First-principles data

crystal & space group & case & functional & bulk resistivity at room temperature [μΩ cm] \\
\hline
MgNi2In & P4/mmm & - & DFT (r2SCAN) & 7.7 \\
In3 Li1 Sc3 Si2 & P$\bar{6}$2m, No. 189 & - & DFT (r2SCAN) & 37.1 \\
Cu1 Pd2 & I4/mmm, No. 139 & fixed Au$_2$Cu cell & DFT (r2SCAN) & 10.3 \\
Au1 Nb1 Ta1 & P4/nmm, No. 129 & fixed TaNbPd cell & DFT (PBEsol) & 18.3 \\
Pt2Cu3 & C2/m & - & DFT (r2SCAN) & 7.1 \\
rhombohedral LaCuO$_3$ & - & -1.2% [0001] uniaxial strain & DFT (PBEsol) & 25.7 \\
Hf2 N6 Nb1 Zr3 & P$\bar{6}$m2, No. 187 & - & DFT (PBEsol) & 32.4 \\
C1 Ga2 Ti6 & P$\bar{6}$2m, No. 189 & - & DFT (r2SCAN) & 40.1 \\
Ga1 O1 Sc3 & Pm$\bar{3}$m, No. 221 & - & DFT (r2SCAN) & 32.1 \\
MoIr7 & Fm-3m & - & DFT (PBEsol) & 7.2 \\
YAgZnAl2 & I4mm & - & DFT (r2SCAN) & 13.3 \\
Al2 Ni1 Pt3 Y2 & P3m1, No. 156 & - & DFT (r2SCAN) & 20.6 \\